Simulation summary

crystal, case, method, remark, quadrupole coupling C_Q of ¹⁷O [MHz]
amorphous Ga-Zn oxide (Ga:Zn = 2:1), "O atom (bonded to 3 Ga; 2.45 Å from the defect) at an O vacancy holding one H (charge -1; as H on metal; the missing O was bonded to 2 Ga and 2 Zn; nearest metals Ga at 1.6 Å, Ga at 2.1 Å, Zn at 2.4 Å, Zn at 3.3 Å and Zn at 3.4 Å)", HSE06 on r2SCAN geometries, such values missed their lab check; a learned potential made the glass; metals trap two of the electrons; includes a lasting rearrangement of the glass, 5.28